DFT results

Compound & Case & Theory & Remark & Base-10 logarithm of the per-site net rate in s⁻¹ at 150 °C, assuming no competing reactions & Base-10 logarithm of the per-site net rate in s⁻¹ at 250 °C, assuming no competing reactions & Base-10 logarithm of the per-site net rate in s⁻¹ at 350 °C, assuming no competing reactions \\
\hline
amorphous SiO$_{2}$ with 4.1 OH per 100 Å² of surface & reaction O-H* + Ru(PhEt)(Et-chd) → O-Ru(PhEt)(Et-chd·H)* (Ru(PhEt)(Et-chd) = (1-ethyl-1,4-cyclohexadiene)(ethylbenzene)ruthenium) at a full inhibitor layer of (dimethylamino)trimethylsilane (bound by SiMe3(NMe2) + H* → SiC3H9* + C2H7N; 2.8 per nm²), 1.45 nm² cell, gas at 10 Pa & transition-state theory on r2SCAN+rVV10 & not checked against measurements; a higher saddle may lie on the way; a spectator ligand has slipped on or left its metal; an unconfirmed saddle; crowded by its periodic images; one patch of a glass that a learned potential made; the product can fall back, so it assumes a further step that takes 1 s; the slab has a lower form; with estimated vibrations & -42.6 & -37.6 & -34.2 \\